Simulation summary

compound; symmetry; system; method; remark; result
reaction CoCp2* → Co(cyclo[CCHCHCHCH])(Cp)* + H* on Al/Co-terminated CoAl(110); -; -; harmonic transition-state theory on RPBE//rev-vdW-DF2; may include the slab's own magnetism; log10 of the reverse reaction rate per site in s⁻¹ at unit coverages and 300 °C -0.5
H2O2 + GeH(OH)3 → H2O + Ge(OH)4 (in water); -; undissociated molecules at 1 mol/L in pure water, no explicit solvent; LC-ωPBE-D3(BJ)/SMD//B3LYP-D4; checked against only a few measurements; G(products) − G(reactants) at 25 °C -374.5 kJ/mol
free-standing SnO2(110) thin film (rutile, P42/mnm, 5 cation layers); -; bare; r2SCAN on r2SCAN+rVV10 geometries; not checked against measurements; "surface energy γ (mean of both faces) 1.35 J/m2; energy relative to bulk rutile (P42/mnm) 361.2 meV per cation; magnitude of the vacuum potential step across the slab 0.00 eV"
MoSi2; I4/mmm; free-standing 1.81 nm thick (110) film, 8 atomic layers, with 5.6 F atoms/nm² adsorbed in an ordered layer on the top face, 300 K, current along [1-1-1]; r2SCAN; not checked against measurements; "ballistic-limit G/W 5.49 G₀/nm; ballistic Landauer conductance per cross-sectional area G/A 0.235 ×10¹⁵ S/m²; bulk-normalized ballistic conductance per area 1.74; σ/σ_bulk (same constant τ) 0.973; ballistic conductance relative to the clean film along the same crystal direction 0.858"
monoclinic P21/c HfO2 co-doped with Al (12.5%) and Ta (12.5%) on the cation sublattice; -; stress-free, one quasi-random Hf24Al4Ta4O64 cell; PBEsol; not checked against measurements; "minimum pseudocubic lattice parameter 5.038 Å; intermediate pseudocubic lattice constant 5.074 Å; longest pseudocubic lattice parameter 5.263 Å"
a shorted capacitor of wurtzite GaN (0001) between Cr(110) electrodes; -; 8 cation planes thick, bcc Cr strained to fit the film, single domain; RPBE on r2SCAN+rVV10 geometries; "the same calculation in HSE06 missed its lab check; an interface reacted; sensitive to spin; carriers spilled into the film in r2SCAN+rVV10, so barriers and fields reflect a pinned band edge, not the interface; in GaN, electron barriers came out too high and hole barriers too low"; "EC − EF at the interface that the polarisation points away from -0.23 eV; electron barrier height for polarization directed toward the interface 1.22 eV; φBp at the interface where P points from the electrode into the film 2.22 eV; hole SBH at the interface on the head side of the polarization vector 0.77 eV"
gas-phase dissociative electron attachment e⁻ + PCl2(OtBu) → PCl2⁻ + OtBu; -; -; r2SCAN-D4//ωB97X-D3(BJ); not checked against measurements; thermodynamic threshold energy at 0 K 2.00 eV
gas-phase reaction Mo(EtCp)(CO)2(NO) → Mo(CO)2(NO) + EtCp; -; -; ωB97M(2)//PBE0-D3(BJ); "not checked against measurements; far from the other functionals"; bond dissociation enthalpy at 298 K 537.6 kJ/mol
pristine W(110); -; "reaction HfCl4 → HfCl3* + Cl* at a full inhibitor layer of butanal (bound by butanal → C4H7O* + ½ H2; 4.0 per nm²), less one molecule per cell,, 1.48 nm² cell, gas at 10 Pa"; transition-state theory on r2SCAN+rVV10; "not checked against measurements; the product can fall back, so it assumes a further step that takes 1 s; with estimated vibrations"; "log10(net TOF / s⁻¹) at 150 °C, without competing reactions 3.6; log10(net TOF / s⁻¹) at 250 °C, without competing reactions 3.1; log10(net TOF / s⁻¹) at 350 °C, without competing reactions 2.7"
the reaction Ta(NH2)F5* → Ta(NH)F5* + H* on N-terminated ε-TaN(10-11); -; -; rev-vdW-DF2; "the barrier may be far too high, as the path may not begin at the reactant's lowest pose; further bonds break past the saddle"; "TS N···H distance (bond cleavage) 1.44 Å; magnitude of the TS imaginary frequency with the slab atoms held fixed 1424 1/cm; Bader charge on the adsorbate in the transition state (net) -1.02 e; E_ZPE(TS) − E_ZPE(IS) -0.20 eV"
aqueous complexation reaction [Al(H2O)6]³⁺ + H3SiO4⁻ = [Al(H3SiO4)(H2O)5]²⁺ + H2O; -; ligand, in any protonation state: silicate; LC-ωPBE-D3(BJ)/SMD//B3LYP-D4 with no outer waters; "the same calculation in ωB97M-V/SMD missed its lab check; the method's mean absolute error on like measurements is 8.8 log units"; log10 of the stability constant at 25 °C 20.1
gas-phase dissociative ionization e⁻ + SiCpMe2 → SiCpMe + CH3⁺ + 2 e⁻; -; -; r2SCAN-D4//ωB97X-D3(BJ); not checked against measurements; thermodynamic threshold energy at 0 K 12.31 eV
gaseous SeF5; -; name: selenium pentafluoride; binary-encounter-Bethe (BEB) theory on Hartree-Fock orbitals with an ωB97M-V threshold; not checked against measurements; "15 eV total electron ionisation (EI) cross-section 0.0678 Å²; 20 eV total electron ionisation (EI) cross-section 0.354 Å²; 30 eV total electron ionisation (EI) cross-section 2.38 Å²; 50 eV total electron ionisation (EI) cross-section 5.07 Å²; 70 eV total electron ionisation (EI) cross-section 6.36 Å²; 100 eV total electron ionisation (EI) cross-section 7.08 Å²"
the reaction CH3CH(CH3)CH3* → CH3CH(CH2)CH3* + H* on Al-terminated γ-TiAl(110); -; -; optB88-vdW//rev-vdW-DF2; the same calculation in rev-vdW-DF2 missed its lab check; "barrier height from the adsorbed reactant to the transition state 1.62 eV; energy of the activated complex relative to the reactant in the gas phase 1.21 eV"
bare TiN(100) surface; -; "reaction Mo(NtBu)2(NMe2)2 → Mo(NtBu)2(NMe2)* + NMe2* (Mo(NtBu)2(NMe2)2 = bis(tert-butylimido)bis(dimethylamido)molybdenum) at a full inhibitor layer of aniline (bound by aniline → C6H6N* + ½ H2; 4.5 per nm²), 1.78 nm² cell"; rev-vdW-DF2//r2SCAN+rVV10; "not checked against measurements; from a constrained structure, not a true saddle"; "apparent activation energy relative to the separated reactants 5.17 eV; TS energy on the inhibited surface relative to that on the uninhibited surface, each at its best site 7.35 eV"
V_O + 1H defect complex in low-density a-InGaZnO4, ρ = 5.53 g cm⁻³; -; mean over 3 sites with 1 Ga + 2 Zn around the site; HSE06; "a learned potential made the glass; not checked against measurements"; "ΔEr per H, empty vacancy (charge 0) + H2(g) → filled vacancy (charge +1), Fermi level at the conduction-band minimum, negative = exothermic -0.54 eV; ΔEr per H, empty vacancy (charge +2) + H2(g) → filled vacancy (charge +1), Fermi level at the conduction-band minimum, negative = exothermic -0.34 eV"
Si (Fd-3m) with Ge on 1.56% of the Si sites (7.7×10²⁰ cm⁻³); -; periodic array of neutral dopants, at the undoped r2SCAN lattice, no spin-orbit coupling; TASK on r2SCAN geometries; not checked against measurements; "v_doped/v_undoped (conduction band velocity, supercell folding corrected, at the filling level for one electron per dopant) 1; Bloch character of the unfolded conduction band at the filling level for one electron per dopant atom 98 %; contribution of germanium orbitals to the conduction band at the hypothetical Fermi surface for one electron per dopant 2.0 %; wavefunction weight of the undoped conduction band on the replaced atom, at the nominal Fermi level for one electron per impurity atom 1.6 %"
Pt5ZnP (platinum zinc phosphide); P4/mmm, #123; r2SCAN structure; HSE06 + Boltzmann transport with a constant mean free path; the same calculation in r2SCAN missed its lab check; "low-field ordinary Hall constant at 295 K for a field applied along the a direction (positive if hole-like) 5.10 ×10⁻¹⁰ m³/C; ordinary Hall coefficient R0 in the low-field limit (T = 295 K, H ∥ c, negative for electrons) 1.66 ×10⁻¹⁰ m³/C; 295 K ordinary Hall coeff. (low field, avg. over directions, − for electrons, + for holes) 3.95 ×10⁻¹⁰ m³/C"
the sublimation Mo2(O2CCF3)4(s) → Mo2(O2CCF3)4(g); -; molecular crystal, space group P-1, 1 formula unit per primitive cell; rev-vdW-DF2; "this method missed its lab check on differences between like compounds; this functional's sublimation energies depend on the pseudopotentials"; "energy of sublimation in the static-lattice approximation 125.3 kJ/mol; enthalpy of sublimation at 298 K 118.8 kJ/mol; negative of the intermolecular lattice energy 132.1 kJ/mol; energy change on relaxing an isolated molecule from its crystal geometry -6.9 kJ/mol"
monoclinic hafnia; P21/c, #14; Na-on-Hf substitution (NaHf), charge -2, spin 1/2, about C1 symmetry, nucleus: Hf with 7 O at 2.03 to 2.31 Å, 2.04 Å from the atom with the most spin; HSE06; "this charge is never the stable one; the isotropic part lacks core polarization"; "smallest-magnitude principal value of the ¹⁷⁷Hf hyperfine tensor -22.9 MHz; hafnium-177 hyperfine interaction tensor eigenvalue with the middle absolute value -25.2 MHz; hafnium-177 hyperfine interaction tensor eigenvalue farthest from zero -26.8 MHz"
orthorhombic tantalum(V) nitride; -; -; RPBE//rev-vdW-DF2; not checked against measurements; enthalpy of formation at 298 K from solid Ta and N2 gas at 1 bar (harmonic approximation) -0.880 eV per atom
F-substituted AlN(0001) (9.0 NH2 replaced per nm², top Al initially 75% NH2-capped and 25% NH3-capped); -; reaction NH2(surface) + HF(g) → F(surface) + NH3(g), 1.00 nm² cell; rev-vdW-DF2//r2SCAN+rVV10; "not checked against measurements; the polar slab has an unscreened field"; "mean reaction energy between zero coverage and this coverage -1.33 eV; incremental reaction energy, averaged from 6.0 per nm² up to this coverage -1.02 eV"
dissociative electron attachment to gas-phase CF3CH=CHF forming CF3CCHF⁻ + H; -; parent molecule: (E)-1,3,3,3-tetrafluoropropene; ωB97M-V//ωB97X-D3(BJ); not checked against measurements; thermodynamic threshold energy at 0 K 2.28 eV
gas-phase dissociation SeMeBr⁺ → SeBr⁺ + CH3; -; -; ωB97M-V//ωB97X-D3(BJ); not checked against measurements; dissociation energy at 0 K 3.04 eV